DFT results

Calculations on a free-standing 2D crystal of WReO6 (space group No. 38) (2 layers) with rev-vdW-DF2 yield an average nearest-neighbor distance ⟨d_NN⟩ of 1.818 Å, a thickness between the outermost atoms of 13.47 Å and an average layer spacing d_avg of 7.149 Å.
Calculations on Ag2CdZn3Ga2S8 (space group No. 1) with HSE06 hybrid DFT yield a calculated largest eigenvalue gap in the neighborhood of the Fermi level of 2.625 eV and a calculated HOMO-LUMO gap of 2.625 eV.
With HSE06 hybrid DFT, we obtain for a neutral O vacancy (site 1 of 4) in TeSO4 (space group Cc) (24-atom cell) a calculated largest eigenvalue gap in the neighborhood of the Fermi level of 3.168 eV and a calculated HOMO-LUMO gap of 3.168 eV.
Calculations on ZrV3C4(11-20) (space group No. 166) (6.0 Å film) with HSE12s (remark: doubtful: it includes the strain energy of another functional's geometry) yield a surface formation energy of 2.89 J/m2.
Calculations on Ga5AlN3As3(10-10) (space group No. 157) (5.3 Å film) with vdW-DF-cx (remark: doubtful: it includes the strain energy of another functional's geometry) yield a surface formation energy of 0.45 J/m2.
Calculations on the point defect Hf_Zr in Zr2Pd9Ga (space group No. 123) (1 in 4) with r2SCAN meta-GGA yield a length of lattice vector a of 3.971 Å, a c-axis lattice parameter of 11.81 Å, a mean dopant–neighbour distance over the 12 closest atoms of 2.808 Å and a relative change in volume per atom of -0.213 %.
With r2SCAN meta-GGA, we obtain for the point defect In_Si in MgZnSiO4 (space group No. 12) (1 in 4) a cell spin magnetic moment of 1 μB and a maximum local spin moment of 0.264 μB.
Calculations on Hf5Fe4Ga(110) (space group No. 123) (8.8 Å film) with HSE06 hybrid DFT (remark: doubtful) yield a work function Φ of 4.22 eV.
Calculations on TiMnTe4 (space group P-3m1) with r2SCAN meta-GGA yield a density of states within about 0.4 eV of the Fermi energy of 0.461 states/eV per atom, a spin polarisation near the Fermi level of 44.66 % and a maximum local spin moment of 3.627 μB.
With rev-vdW-DF2, we obtain for ZrTiSn2S4Se4 (space group No. 2) (remark: doubtful: it relaxed to a cell whose proportions differ from the given one's by over 8%) a calculated energy band gap of 0.00 eV.
Calculations on a (010) film of Hf4O (about 14 Å thick, with Ti for the outermost Hf) with DFT (PBEsol) yield an average nearest-neighbor distance ⟨d_NN⟩ of 2.189 Å, a thickness between the outermost atoms of 12.23 Å and a shortest interatomic distance between a substituted site and the remainder of the film of 2.027 Å.
With r2SCAN meta-GGA, we obtain for Sc2Au4ZnGa(10-10) (space group No. 166) (6.6 Å film) an average nearest-neighbor distance ⟨d_NN⟩ of 2.682 Å, an extent of the slab's atomic coordinates along the surface normal of 5.569 Å and a shortest nearest-neighbor distance of 2.595 Å.